First-principles data

Within HSE, the Al-F pair (Al_Hf–F_O) in ordered Hf0.5Zr0.5O2 (Pc) (an ordered alloy) (remark: shallow levels aren't counted) is found to have a highest stable charge of 1 e and a lowest stable charge of -2 e.
A vacancy of O next to a vacancy of O in monoclinic HfO2 (P21/c) was studied in HSE (remark: shallow levels aren't counted), where its highest stable charge equals 4 e and its lowest stable charge equals -3 e.